Calculated properties

Compound, Symmetry, System, experiment, Method, Result
monoclinic BaZn2S3, "Cc, monoclinic", -, -, r2SCAN meta-GGA, atomic volume 23.3 Å³ per atom
Ni2Pd2Au, P4/mmm, -, -, r2SCAN meta-GGA, calculated band gap Eg 0.00 eV
trigonal HgReCl6, "P-31c, trigonal", -, -, r²SCAN+rVV10, "highest magnetic moment on any atom 1.75 μ_B; saturation magnetic polarisation Js 0.00 T; lowest energy among non-FM spin configurations, referenced to FM -40 meV per magnetic atom"
half-Heusler ZrNiGe, F-43m, -, -, r2SCAN meta-GGA, relative total energy ΔE of the ZrBeSi-type polymorph 134 meV/atom
triclinic La2FeS4, "P-1, triclinic", -, "La2FeS4 (monoclinic superstructure): density = 4.98 g/cm³ (X-ray density, X-ray diffraction)", r²SCAN+rVV10, density 4.74 g/cm³; energy relative to competing phases 66 meV/atom; cohesive energy per atom 5.57 eV per atom
rhombohedral Zr3Nb4N8, "R3m, rhombohedral", -, -, r2SCAN meta-GGA, atomic volume 11.8 Å³ per atom
tetragonal Co6Ni4Pd3Cu11, "I4/mmm, tetragonal", "double counting: fixed, bands: pbesol, kelvin: 600", -, PBEsol+DMFT at 600 K with a fixed double counting, magnetic-ion contribution to the states at the poorer edge of the DMFT gap (0 if there is no gap or a wide band sets it) 0.00 %
orthorhombic KMnO4, "Pnna, orthorhombic", -, KMnO4 (Pnma): formation enthalpy = -813 kJ/mol (298 K), HSE06 hybrid DFT, formation energy from the elements -1.06 eV per atom
monoclinic YCu5S4, "P21/c, monoclinic", -, -, r²SCAN+rVV10, density 5.36 g/cm³; energy relative to competing phases 49 meV/atom; cohesive energy per atom 4.47 eV per atom
tetragonal ZnMnCrTe3, "P4mm, tetragonal", -, -, r²SCAN+rVV10, net spin moment 0.00 μB/atom
tetragonal Li9ZnFe10Se12S8, "I-4, tetragonal", -, -, r²SCAN+rVV10, density 3.70 g/cm³; energy relative to competing phases 17 meV/atom; cohesive energy per atom 3.87 eV per atom; DOS at EF 0.27 per eV per atom
orthorhombic MnCo3NiAl4, "Cmmm, orthorhombic", -, -, r2SCAN meta-GGA, net spin moment 0.00 μB/atom
orthorhombic NbNiSi(210) surface, "Pnma, orthorhombic", spin-unpolarized, -, r2SCAN meta-GGA, electron work function 4.60 eV
orthorhombic TiMnH(210) surface, "Pmma, orthorhombic", -, -, r2SCAN meta-GGA, surface energy γ 2.01 J/m2
monoclinic CoMn2S3, "Cm, monoclinic", -, -, r²SCAN+rVV10, highest magnetic moment on any atom 4.04 μ_B; saturation magnetic polarisation Js 0.00 T
orthorhombic FeCo2B(021) surface, "Pnma, orthorhombic", -, -, r2SCAN meta-GGA, electron work function 4.61 eV
LuZrO3F, P21, -, -, r2SCAN meta-GGA, optical dielectric constant calculated with r2SCAN 4.03
trigonal Mg3Hf5B8(0001) surface, "P-3m1, trigonal", -, -, r2SCAN meta-GGA, electron work function 4.04 eV
ZrAuTl, F-43m, -, -, r2SCAN meta-GGA, G 47 GPa; modulus of elasticity 123 GPa
monoclinic YAg2O4, "C2/c, monoclinic", -, -, r2SCAN meta-GGA, "highest magnetic moment on any atom 0.38 μ_B; saturation magnetic polarisation Js 0.00 T; lowest energy among non-FM spin configurations, referenced to FM -15 meV per magnetic atom"
rhombohedral Bi2HgSe4, "R-3m, rhombohedral", -, -, r²SCAN+D4, net spin moment 0.00 μB/atom
ZrVTe4, P2/m, -, -, r²SCAN+rVV10, density 6.30 g/cm³; energy relative to competing phases 27 meV/atom; cohesive energy per atom 4.26 eV per atom; DOS at EF 0.13 per eV per atom
monoclinic BiAlSe2F4, "C2/m, monoclinic", -, -, r²SCAN+rVV10, formation energy from the elements -2.40 eV per atom
orthorhombic ordered In0.5Ga1.5O3, "Pna21, orthorhombic", -, -, r2SCAN meta-GGA, formation energy from the elements -1.99 eV per atom